- gas-phase dissociation InMe2(OtBu) → InMe(OtBu) + CH3: B2GP-PLYP-D3(BJ)//ωB97X-D3(BJ) (remark: not checked against measurements) bond cleavage energy at 0 K 2.54 eV
- Al in Fm-3m, unsupported nanowire of diameter 2.11 nm with its axis along [100], made, 88-atom repeat unit: r²SCAN mean bond-length relaxation (d_relaxed − d_ideal)/d_ideal from the ideal cut -0.3 %, max. NW cross-sectional width (nucleus to nucleus) 20.2 Å